Calculated properties

v2-sregTM gives Rh<sub>7</sub>Ni<sub>2</sub> (P-31m, #162) a total magnetic moment per atom of 0.31 μB per atom. DFT (PBEsol) predicts that Ca<sub>4</sub>H<sub>6</sub>BrCl (C2/m, #12) (uniaxial strain ε = -1.5% along [010]) has a cell volume per atom of 13.9 Å3/atom. DFT (PBEsol) gives CoF<sub>3</sub> (Pm-3m, #221) a ρ<sub>calc</sub> of 3.658 g/cc, an average nearest-neighbor distance ⟨d<sub>NN</sub>⟩ of 1.874 Å, a lattice parameter a of 3.747 Å and an average distance from the Co site to its 6 nearest neighbors of 1.874 Å. Experiment gives CoF3 (hexagonal, R-3c) a density of 3.88 g/cm³. DFT (PBEsol) predicts that WNi2Ga (P4/mmm) has a compression modulus of 224 GPa. LDA (VWN) predicts that Cr<sub>3</sub>Ge (Fm-3m, #225) has a total magnetic moment per atom of 0.14 μB per atom. SevenNet-l3i5 (machine-learned potential) predicts that Rb2TiF5 (P4/mmm) has a C<sub>44</sub> of 6.60 GPa, a VRH Poisson's ratio of 0.309, a speed of sound (longitudinal, polycrystalline) of 3.061 km/s, a polycrystalline transverse sound velocity of 1.609 km/s and an elastic Debye temperature θ<sub>D</sub> of 195.1 K. SCAN+rVV10 gives AgInZnSiTe<sub>4</sub> (I-4, #82) a cell volume per atom of 32.4 Å3/atom. HSE12s gives AgZn5 (Cmmm) (remark: without LO-TO splitting) a highest optical phonon frequency at Γ of 168 cm-1.